Calculated properties

r²SCAN+rVV10 gives Ru₇Rh (P6̄m2, hexagonal) a density of states within about 0.4 eV of the Fermi level of 0.833 states/eV per atom.
PBEsol+DMFT predicts that Ta₄Nb₂C₅ (C2/m, monoclinic) has a largest lasting moment of a d shell in the paramagnet of 0.081 μB and a largest instantaneous moment of a d shell of 1.663 μB.
PET-OMAD-S (machine-learned potential) predicts that SrYCuSe₃ (Cmcm, orthorhombic) has a shear modulus (Hill average) of 17.07 GPa, a Young's modulus (Hill average) of 45.88 GPa and a Poisson's ratio (Hill average) of 0.344.
GGA-PBEsol gives NiZnGa (P4₂/mmc, tetragonal) a density of states within about 0.4 eV of the Fermi level of 0.377 states/eV per atom, a shear modulus (Hill average) of 56.35 GPa, a Young's modulus (Hill average) of 146.2 GPa, an elastic constant C11 of 222.5 GPa, an elastic constant C12 of 28.40 GPa and an elastic constant C13 of 86.21 GPa.